First-principles data

## RaPu(PO4)2 (C2/c)
r2SCAN results
n-type DOS effective mass: 16 mₑ
effective density of states in the conduction band at 300 K: 1.6e+21 cm⁻³
energy separation to the next conduction band of the same spin: 0.00 eV
ΔE from CBM to opposite-spin CBM: 0.95 eV
hole mass: 24 mₑ
DOS effective mass m*_DOS (holes): 11 mₑ

## NbV5Ru4 (P4/mmm)
r2SCAN + spin-orbit coupling results
magnetocrystalline anisotropy constant: -0.17 MJ/m³
magnetocrystalline anisotropy energy: -0.050 meV per magnetic atom